H4Pb2CuO4Br2 in P4mm, on the lattice of H4Pb2CuO4Cl2; DFT-PBEsol; density of states N(E) averaged over approximately EF ± 0.4 eV: 0.092 states/eV per atom; largest on-site spin moment: 0.595 μ_B
TiV2TaSi4 in Pmm2, #25; RPA@r²SCAN (remark: doubtful: it includes the strain energy of another functional's geometry); formation energy per atom: -0.31 eV/atom
Ba2MnSeO6 in P4/mmm; DFT-PBEsol (remark: not the ground state); min. optical phonon freq. at Γ (imag. as negative): -488.5 cm⁻¹
Ta2Re2S6TeSe in Cm, #8; r²SCAN+D3(BJ); formation energy per atom: -0.83 eV/atom
Heusler TiRu2Ga in Fm-3m, #225; r²SCAN-L; volume per atom: 14.1 A^3/atom
Ti6RhCu in I4/mmm, #139; DFT (LDA); calculated bandgap: 0.00 eV
NbPd6Cu in Amm2; DFT-r2SCAN; cell length a: 7.741 Å; unit cell dimension b: 5.526 Å; cell parameter along the c axis: 16.56 Å; theoretical density: 11.18 g/cc; average distance from each atom to its closest neighbor: 2.712 Å; shortest Pd nearest-neighbour distance: 2.669 Å
La6Mn2InGaS14 in P3, #143, FM spin arrangement; HISS; magnetic moment per atom: 0.42 Bohr magnetons per atom
La3V2N6 in I4/mmm, #139; DFT-PBEsol; density of states N(E) averaged over approximately EF ± 0.4 eV: 0.235 states/eV per atom
Bi2O2S in Pnnm, #58, biaxially strained by +0.5% in the (100) plane; DFT-HSE06; volume per atom: 18.0 A^3/atom
PdNiCuSn in Pmmm; DFT-HSE06; min. optical phonon freq. at Γ (imag. as negative): 115.9 cm⁻¹
Ba2ZnMoO6 in Fm-3m; DFT-HSE06 (remark: doubtful: two programs disagree under PBEsol); directionally averaged hole effective mass (harmonic mean): 1.830 m₀
Ta2RuPt in Cmmm; SevenNet-0 (machine-learned potential); bulk elastic modulus: 168 GPa
NaBa4Ta3O12 in Im-3m, #229; MN12-SX; calculated bandgap: 4.87 eV
TiMoGe2Si2 in F222, #22; r²SCAN+SOC; calculated bandgap: 0.00 eV
Nb2Sn3Se10 in C2/m, #12; r²SCAN+D3(BJ); mean distance between the Se site and its first-shell neighbors: 2.671 Å